According to DD-RSH-CAM, a $\mathrm{Pd_{Hf}}$ center in monoclinic hafnium dioxide (remark: a further charge may be stable) has a highest stable charge of 0.00 e and a lowest stable charge of -4 e.